HfO₂/SiO₂ on a (110)-oriented silicon substrate, Hf atom (bonded to 6 O at 1.97 to 2.34 Å and 1 H at 2.03 Å; bonded to the added H; 1.2 Å into the amorphous HfO2 from the SiO2/HfO2 interface nearest the channel's lower face) at interstitial H (charge -1; 0.6 Å into the amorphous SiO2 from the SiO2/HfO2 interface nearest the channel's lower face) in a stack | HSE06 ΔSCF (remark: atoms' shifts narrowly missed their lab check; one small model of the interface; a final state kept from drawing electrons into an empty level; the frozen core made Hf's shifts 21% too large in test molecules) | Hf 4f binding energy shift relative to the average inside the defect-free amorphous HfO₂ -0.64 eV
amorphous indium-gallium oxide (3:1 In:Ga), O atom (bonded to 4 In; 2.80 Å from the defect) at an O vacancy holding one H (charge +1; as H on metal; the missing O was bonded to 3 In and 1 Ga; nearest metals In at 2.1 Å, Ga at 2.2 Å, In at 2.2 Å, In at 2.5 Å and In at 3.4 Å) | r2SCAN (remark: not checked against measurements; a learned potential made the glass; without the cell's charged background, about 0.2 eV higher per unit of positive charge; with the core hole its sign may differ) | initial-state O 1s core-level shift (CLS) from the mean O binding energy in the defect-free film 0.00 eV | initial-state ΔBE(O 1s) vs. the same atom without the defect 0.30 eV
bare p(2×2) buckled-dimer (100) surface of germanium modified by adding 3.1 oxygen atoms per square nanometer, recoil ejection of Ge from the surface, kick along the outward normal to the Ge atom, which has 1 Ge-Ge and 3 Ge-O bonds to the surface and is outermost, 1.28 nm² cell at 0 K | HSE06 on r2SCAN geometries (remark: the same calculation in r2SCAN missed its lab check on differences between elements' cohesive energies) | energy cost of removing a neutral germanium atom with all atomic positions fixed 7.53 eV
W-site Na in amorphous Ru₄₆W₂₈N₂₆, averaged over the different sites | RPBE on r2SCAN geometries (remark: not checked against measurements; a learned potential made the glass; only 1 site gave a value; sites were chosen for an easy hop of the host's atom) | E_b(solute–V_W), neighbouring pair, positive for attraction -0.57 eV | ΔE‡ for the hop into a neighboring W vacancy 0.17 eV | vacancy-hop activation energy relative to W self-diffusion (migration barrier difference minus binding energy) -0.65 eV
SiH₂I₂(ads) → SiH₂I(ads) + I(ads) on Si-terminated CoSi₂(111), acac-precovered at 3.4 nm⁻², 1.49 nm² cell, acac: acetylacetonate | RPBE//rev-vdW-DF2 (remark: the surface itself rearranges; the layer rearranges into a lower form than its reference; the layer has a lower arrangement that the search missed; counts from the reactant's rearranged layer; the top may be too high, as its layer is in a higher form than the reactant's; the barrier may be too low, as DFT didn't follow the whole path; a lower path may have been missed; the reactant is unbound in this method, so this means little) | energy barrier for the surface reaction from the adsorbed initial state 2.70 eV
SrZrO₃ perovskite (1 Zr_Sr + 1 Sr vacancy per 8 f.u.), most favourable arrangement found, vanishing stress tensor, Pmm2, pseudocubic setting with a ≤ b ≤ c | PBEsol on r2SCAN+rVV10 geometries (remark: not checked against measurements) | avg. Sr Born effective charge (BEC, aa component) 2.37 e | mean Sr BEC along b 2.52 e | average Born effective charge of Sr along the c axis 2.66 e | avg. Zr Born effective charge (BEC, aa component) 5.98 e | mean Zr BEC along b 5.57 e | average Born effective charge of Zr along the c axis 5.44 e
bare Pt(111), ordered monolayer of the amine C6H7N (R-NH2 → RNH2*, R = phenyl) | rev-vdW-DF2 (remark: not checked against measurements; a small difference, which magnifies errors; at one density or more, not every molecule is bonded to the surface) | grafting energy per additional molecule between grafting densities of 3.75 and 4.28 nm⁻² (negative = favourable) -1.1 eV | grafting energy per additional molecule between grafting densities of 4.28 and 5.00 nm⁻² (negative = favourable) -0.2 eV
the reaction AlH(CH3)2* → Al(CH3)2* + H* on Al-terminated Al3Ti(110) precovered with 15.0 F per nm², 1.4 nm² cell | rev-vdW-DF2 (remark: the layer has a lower arrangement that the search missed; the saddle has no imaginary mode on a rigid slab; the surface itself rearranges; may include a further rebuilding of the surface) | r(Al···H) of the scissile bond in the transition structure 2.32 Å | net QTAIM charge on the adsorbate in the transition state 0.18 e | ZPVE correction to the forward barrier height -0.04 eV
amorphous 5:1:6 indium-gallium-zinc oxide, In atom (bonded to 5 O at 2.07 to 2.24 Å), quenched sample no. 6, free of defects | r2SCAN with semicore states (remark: such values missed their lab check, which had only other elements; a learned potential made the glass) | nuclear quadrupole interaction constant C_Q(¹¹⁵In) -164 MHz
titanium monocarbide (space group Fm-3m), bound Cl–vacancy pair, with the vacancy on the C site, | RPBE on rescaled r2SCAN geometries (remark: not checked against measurements; the lowest interstitial has a host atom off its site, which may take a high barrier to reach) | common logarithm of the vacancy content per matrix atom that puts half of the Cl in Cl–vacancy complexes at 100 °C -46.1 | common logarithm of the vacancy content per matrix atom that puts half of the Cl in Cl–vacancy complexes at 400 °C -24.9 | common logarithm of the vacancy content per matrix atom that puts half of the Cl in Cl–vacancy complexes at 800 °C -15.1
elementary step SiH₂Cl₂* → SiHCl₂* + H* on the Si termination of tetragonal WSi₂(112) at 12.9 nm⁻² O precoverage, surface cell area 1.24 nm² | optB88-vdW//rev-vdW-DF2 (remark: not checked against measurements; the surface itself rearranges; may include a further rebuilding of the surface) | Δ_rE for separately adsorbed species -0.25 eV
pristine Cu(111) surface, reaction Me* → CH2* + H* (ligand's decomposition on a metal; following CH4 → Me* + H), 0.88 nm² surface cell | r2SCAN+rVV10 | TS bond length of the C–H bond that is cleaved 1.82 Å | lower bound on the imaginary frequency of the transition state 982 1/cm